Simulation summary

crystal & space group & case & method & remark & lowest resonant phonon-scattering frequency (sharp or broad, from the scattering phase shifts) [THz] \\
\hline
3C-CSi & F-43m & point defect As$_{\mathrm{i}}$, charge state +5 & r²SCAN + T-matrix & not checked against measurements; the defect's scattering is probably a little low; a charged defect's resonance can depend on the cell's size & 6.8 \\